Computed values

| crystal | case | theory | remark | electric quadrupole coupling constant C_Q of the O-17 nucleus [MHz] |
|---|---|---|---|---|
| reduced-density amorphous InGaZnO₄ (ρ = 4.75 g cm⁻³) | O atom (bonded to 2 In, 1 Ga and 1 Zn; 3.42 Å from the defect) at an O vacancy (charge 0; the missing O was bonded to 1 In and 2 Ga; nearest metals Ga at 1.5 Å, In at 1.9 Å, Ga at 2.7 Å, Zn at 3.2 Å and Zn at 3.3 Å) | HSE06 on r2SCAN geometries | such values missed their lab check; a learned potential made the glass | 3.96 |